Simulation summary

Formula; Symmetry; Functional; Mean hole mass [mₑ]
KZn4P3; R-3m; r2SCAN, averaged at 300 K; 0.51
PNCl2; Cmc21; r2SCAN+rVV10, averaged at 300 K; 3.05
BaS3; P-421m; r2SCAN+rVV10, averaged at 300 K; 1.52
CaMgSn2O6; R3; r2SCAN, averaged at 300 K; 5.36